Calculated properties

Crystal, Symmetry, System, Method, Remark, Result, measured
Cd2Sc2InGaO8, C2/m, (010)-plane biaxial strain: -1%, rev-vdW-DF2, doubtful, hole mass (harmonic mean over directions) 1.507 m_e, -
YScGaN3, P3m1, (0001)-plane biaxial strain: -1.2%, PBEsol, -, lowest optical phonon at the zone centre (negative if imaginary) 99.20 cm⁻¹; mean electronic relative permittivity 9.870; long-wavelength refractive index (mean over directions) 3.142, -
WMoS4, -, "ultrathin sheet, ε_biax = +0.5% in plane", GFN1-xTB (tight binding), -, "energy relative to the unstrained cell 0.575 meV/atom; mean in-plane stress, positive in tension 0.598 N/m", -
Pb2Pd3Ge, R-3m, -, PBEsol, -, density of states within about 0.2 eV of the Fermi level 0.506 states/eV per atom, -
MoCrSi2, P2_1, (100)-plane biaxial strain: -0.8%, r2SCAN, -, longest distance from Cr to its first shell of neighbours 2.929 Å; strain normal to the (100) plane 0.535 %, -
YInF6, P4/mmm, -, r2SCAN, -, formation energy -3.57 eV per atom, -
PtCoAl, P3m1, -, PBE, -, density of states within about 0.2 eV of the Fermi level 0.920 states/eV per atom; mean Fermi velocity 2.887 10⁵ m/s; spin polarisation near the Fermi level -34.71 %; largest spin moment on one atom 0.844 μB; Drude plasma energy (mean over directions) 4.872 eV; Drude plasma energy (in the basal plane) 5.520 eV, -
dicopper antimonide (Cu2Sb), P4/nmm, -1% axial strain in the [110] direction, PBEsol, -, "density of states within about 0.2 eV of the Fermi level 0.286 states/eV per atom; energy relative to the unstrained cell 0.437 meV/atom; uniaxial stress, positive in tension -0.917 GPa", -
Sn4S3SeTe4, P3m1, -, LDA, -, volume 25.4 Å³ per atom, -
ScVCu2, P4/mmm, -, SevenNet-l3i5 (machine-learned potential), -, elastic constant C44 61.15 GPa; Poisson's ratio (Hill average) 0.353, -
CsCl-type LiAu, Pm-3m, +1.5% shear strain between [001] and [110], PBEsol, doubtful, mean Fermi velocity 8.829 10⁵ m/s, -
NaNiO2, Cmcm, spins alternating (001) planes, LDA, "doubtful: the average over energy may be far from the value at the Fermi level itself, and can even change the other way", density of states within about 0.4 eV of the Fermi level 0.372 states/eV per atom, -
willemite-II silicon nitride, -, -0.75% axial strain in the [111] direction, HSE06@PBE, -, calculated band gap 5.49 eV, unstrained Si3N4 (amorphous): band gap = 5.0 eV (approximate value)
TaNbN2, Imm2, "+3% uniaxial strain along [001], other dimensions held", MACE-MPA-0 (machine-learned potential), -, "energy relative to the unstrained cell 19.43 meV/atom; uniaxial stress, positive in tension 18.45 GPa", -
NiCu, P4/nmm, -, r2SCAN, -, net magnetic moment 0.30 μB per atom, -
NiPtSe2, P-3m1, -, PBEsol, doubtful: it includes the strain energy of another functional's geometry, formation energy -0.15 eV per atom, -